DFT results

Calculations on La2YGa [No. 123] with DFT-r2SCAN yield a ρλ figure of merit for c-axis transport of 16.04 10⁻¹⁶ Ω m².
With DFT-PBEsol, we obtain for MgLaCu2Ge2 [P-3m1] (on the lattice of MgLaPd2Ge2) a ρλ figure of merit for c-axis transport of 13.14 10⁻¹⁶ Ω m².
With DFT-r2SCAN, we obtain for Nb2TiAu2 [I4/mmm] (on the lattice of Nb2VAu2) a ρλ figure of merit for c-axis transport of 19.52 10⁻¹⁶ Ω m².
Calculations on ScTi5 [No. 189] with DFT-r2SCAN yield a ρλ figure of merit for c-axis transport of 17.19 10⁻¹⁶ Ω m².
With DFT-r2SCAN, we obtain for ZrW2B2 [No. 139] a ρλ figure of merit for c-axis transport of 17.32 10⁻¹⁶ Ω m².
Calculations on Mg2Pd [P-3m1] with DFT-r2SCAN yield a ρλ figure of merit for c-axis transport of 10.11 10⁻¹⁶ Ω m².
With r2SCAN+rVV10, we obtain for CaVB4 [No. 191] a ρλ figure of merit for c-axis transport of 19.40 10⁻¹⁶ Ω m².
Calculations on YZrIn [No. 194] (with the lattice vectors of ScZrIn) with DFT-PBEsol yield a ρλ figure of merit for c-axis transport of 6.346 10⁻¹⁶ Ω m².
Calculations on ordered Hf1.5Zr0.5Rh [No. 123] (with the lattice vectors of Hf3TaRh2) with DFT-r2SCAN yield a ρλ figure of merit for c-axis transport of 24.89 10⁻¹⁶ Ω m².
With DFT-PBEsol, we obtain for HfZrVN3 [No. 156] (with the lattice vectors of HfZrTiN3) a ρλ figure of merit for c-axis transport of 10.02 10⁻¹⁶ Ω m².
Calculations on WMo2 [No. 123] with DFT-r2SCAN yield a ρλ figure of merit for c-axis transport of 7.097 10⁻¹⁶ Ω m².
Calculations on Sc3Pt2Mg [No. 123] with DFT-r2SCAN yield a ρλ figure of merit for c-axis transport of 23.96 10⁻¹⁶ Ω m².
Calculations on YLaRu2Sn2 [No. 99] (with the lattice vectors of CaLaRu2Sn2) with DFT-PBEsol yield a ρλ figure of merit for c-axis transport of 28.67 10⁻¹⁶ Ω m².
With DFT-PBEsol, we obtain for BaPdSn [P63/mmc] (on the lattice of BaCuSn) a ρλ figure of merit for c-axis transport of 25.59 10⁻¹⁶ Ω m².
Calculations on V2WTa2 [No. 166] (with the lattice vectors of V2WMo2) with DFT-PBEsol yield a ρλ figure of merit for c-axis transport of 4.935 10⁻¹⁶ Ω m².
With SOGGA11, we obtain for IrCuAl2 [P-6m2] (on the lattice of NiCuAl2) a ρλ figure of merit for c-axis transport of 6.733 10⁻¹⁶ Ω m².
With DFT-PBEsol, we obtain for TiNi2P2 [No. 164] a ρλ figure of merit for c-axis transport of 6.849 10⁻¹⁶ Ω m², a VRH Poisson's ratio of 0.321, a polycrystalline P-wave velocity of 6.828 km s⁻¹, a speed of sound (shear waves, polycrystal) of 3.507 km s⁻¹ and a θD from elastic constants of 497.4 K.
With DFT-r2SCAN, we obtain for Nb2PtPd [No. 123] a ρλ figure of merit for c-axis transport of 8.253 10⁻¹⁶ Ω m².
With SOGGA, we obtain for AgPt [No. 129] (with the lattice vectors of RuPt) a ρλ figure of merit for c-axis transport of 14.98 10⁻¹⁶ Ω m².
With DFT-r2SCAN, we obtain for Y2Pt3Zn [R-3m] a ρλ figure of merit for c-axis transport of 9.929 10⁻¹⁶ Ω m².
With DFT-r2SCAN, we obtain for ZrNiSi [No. 186] (with the lattice vectors of TiNiSi) a ρλ figure of merit for c-axis transport of 45.40 10⁻¹⁶ Ω m².
With DFT-r2SCAN, we obtain for Y2La2O [No. 123] a ρλ figure of merit for c-axis transport of 13.31 10⁻¹⁶ Ω m².
Calculations on Ba2NiZnAs2 [No. 187] with DFT-PBEsol (remark: doubtful: two programs disagree under PBEsol) yield a ρλ figure of merit for c-axis transport of 47.00 10⁻¹⁶ Ω m².
With WC, we obtain for Mg3PdZn2 [No. 123] a ρλ figure of merit for c-axis transport of 11.84 10⁻¹⁶ Ω m².